PET-OMat-S (machine-learned potential) gives P incorporated on the Se sublattice (P_Se) (site 4 of 7) in W3NbSe7Te in P3m1, No. 156 (sublattice concentration 1/21) (remark: doubtful: it includes the strain energy of another functional's geometry) a substitution energy E_sub of 1.3 eV.

hybrid DFT (HSE06) predicts that Ga incorporated on the Zn sublattice (Ga_Zn) in ZnAuLaAs2 in P3m1, No. 156 (sublattice concentration 1/9) has a substitution energy E_sub of 0.8 eV.